DFT results

## KSrPdAg [No. 38]
PBEsol results
lowest optical phonon at the zone centre (negative if imaginary): 70.48 cm⁻¹
electron-phonon coupling constant λ: 0.176
electrons' mean free path at 300 K: 17.25 nm

## Nb6Cr [No. 12]
HSE06 results
lowest optical phonon at the zone centre (negative if imaginary): 87.35 cm⁻¹

## MoRu3Si4 [No. 146]
HISS results
lowest optical phonon at the zone centre (negative if imaginary): 131.3 cm⁻¹

## CaPdAu4 [No. 216]
HSE06 results
lowest optical phonon at the zone centre (negative if imaginary): 38.20 cm⁻¹

## V2Se [No. 129], constrained to the V2Te lattice
HSE06+D3(BJ) results
lowest optical phonon at the zone centre (negative if imaginary): -152.7 cm⁻¹

## CsRb3Te2 [No. 115]
WC results
lowest optical phonon at the zone centre (negative if imaginary): 43.01 cm⁻¹

## HfTiNS [No. 160]
MACE-MPA-0 (machine-learned potential) results
lowest optical phonon at the zone centre (negative if imaginary): 116.7 cm⁻¹

## InP [No. 129]
rVV10 results
lowest optical phonon at the zone centre (negative if imaginary): 63.60 cm⁻¹

## MgSiO3 post-perovskite [Cmcm]
r²SCAN results
lowest optical phonon at the zone centre (negative if imaginary): 206.8 cm⁻¹
mean lattice thermal conductivity at 300 K: 16.76 W/(m K)
mean lattice thermal conductivity at 300 K with a single isotope of each element: 17.05 W/(m K)
experiment: MgSiO3 (enstatite, Pbca): thermal conductivity = 4.34 W/(m K) (293 K)

## AgAlB4 [P6/mmm]
PBEsol results
lowest optical phonon at the zone centre (negative if imaginary): -73.14 cm⁻¹

## InGa3As3P [No. 6]
PBEsol results
lowest optical phonon at the zone centre (negative if imaginary): 50.83 cm⁻¹

## In4Sb3P [No. 8], uniaxial strain ε = -1% along [001]
SevenNet-l3i5 (machine-learned potential) results
lowest optical phonon at the zone centre (negative if imaginary): 31.30 cm⁻¹